Within PET-OMat-S (machine-learned potential), a neutral germanium-on-tellurium antisite (next to 3 Sc) in ScGe2SbTe5 (space group #156) (36-atom cell, from the pure elements) (remark: doubtful: it includes the strain energy of another functional's geometry) is found to have a formation energy of 2.57 eV.

A neutral vacant sulfur site (site 5 of 6) in ordered W0.25Mo0.75S1.5Se0.5 (space group #8) (24-atom cell, from the pure elements) was studied in PBE+D3(BJ), where its formation energy equals 3.37 eV.